Simulation summary

1. TlPdBr$_3$ (No. 63): r2SCAN+rVV10 total magnetic moment per atom 0.0 μB per atom
2. CoCrO$_3$ (No. 161): r²SCAN atomic volume 9 Å3/atom